DFT results

- GaN, (v_Ga–v_N) defect complex, charge -1, spin 1/2, about C1 symmetry, nucleus: N with 3 Ga at 1.92 to 1.93 Å, with the most spin: r2SCAN on HSE06 geometries (remark: in a test radical the isotropic part was over 25% off the all-electron value) a_iso(¹⁴N) 59.1 MHz, ¹⁴N dipolar HFCC A_dip (A∥ = A_iso + 2A_dip) 36.1 MHz
- beta-Si3N4 [P63/m], interstitial N, charge +2, spin 1/2, about Cs symmetry, nucleus: N with 1 N at 1.17 Å and 2 Si at 1.94 Å, part of the defect, 1.17 Å from the atom with the most spin: DD-PBE0 on HSE06 geometries a_iso(¹⁴N) -7.84 MHz, ¹⁴N dipolar HFCC A_dip (A∥ = A_iso + 2A_dip) 10.0 MHz, ¹⁴N NQCC 3.29 MHz, net unpaired spin inside the atomic Voronoi polyhedron 0.121 electrons
- AlN, Al_N, charge +1, spin 3/2, about C3v symmetry, nucleus: N with 4 Al at 1.85 to 1.90 Å, 3.46 Å from the atom with the most spin, mean of 3 alike: r2SCAN on HSE06 geometries (remark: in a test radical the isotropic part was over 25% off the all-electron value) a_iso(¹⁴N) 3.49 MHz, ¹⁴N dipolar HFCC A_dip (A∥ = A_iso + 2A_dip) 0.68 MHz
- Si2N2O [Cmc21], vacancy of Si next to interstitial H, charge -2, spin 1/2, about C1 symmetry, nucleus: N with 2 Si at 1.69 to 1.70 Å, with the most spin: DD-PBE0 on HSE06 geometries a_iso(¹⁴N) 41.5 MHz, ¹⁴N dipolar HFCC A_dip (A∥ = A_iso + 2A_dip) 37.9 MHz, ¹⁴N NQCC 5.31 MHz, net unpaired spin inside the atomic Voronoi polyhedron 0.812 electrons